When trigonal SnGaSe in P-3m1 is calculated with rev-vdW-DF2, the magnetization M is 0.00 Bohr magnetons per atom.

When orthorhombic PdSeS in Pca21 is calculated with r2SCAN+rVV10, the magnetization M is 0.00 Bohr magnetons per atom.

We ran a model fitted to full electron-phonon transport (PBEsol, on bands fitted to HSE06's) on hexagonal BN in P-6m2 (carriers: holes) and found that its peak directionally averaged thermoelectric power factor for holes, predicted by a model fit to full matrix elements is 220 μW/(cm K²).

We ran r2SCAN+DMFT at 600 K with a fixed double counting on HoSc2Mn9 in R-3m (double counting: fixed, bands: r2scan, kelvin: 600) and found that its relative resistivity variation (assumed scattering rate 1/τ → 0.1/τ) is 3 %, its DMFT power factor in the paramagnetic state at 600 K is 0.0 μW/(cm K²) and its electronic contribution to the thermal conductivity of the paramagnetic phase at 600 K (DMFT) is 10.1 W/(m K).

We ran DFT (r2SCAN) on hexagonal Ru3ScB2 in P6/mmm and found that its frequency of the highest optical mode at q = 0 neglecting LO–TO splitting is 661 cm-1 and its lowest optical phonon frequency is -81 cm-1.

We ran r2SCAN+rVV10 on the (0001) surface of rhombohedral Sb6Te13 in R-3m and found that its surface energy per unit area is 0.18 J m-2.

We ran DFT (r2SCAN) on BeSb2 in P41212 and found that its magnetization M is 0.00 Bohr magnetons per atom.

When cubic ZrHf3N4 in Pm-3m is calculated with G0W0@r2SCAN, the G0W0 quasiparticle lifetime of electrons 2 eV above the Fermi level is 7.4 fs, the electron IMFP at 2 eV (G0W0) is 6.7 nm, the electron IMFP at 5 eV (G0W0) is 1.2 nm, the inelastic lifetime τ of 2 eV holes in the G0W0 approximation is 6.8 fs and the hot-hole inelastic mean free path λh at 2 eV from one-shot GW is 6.8 nm.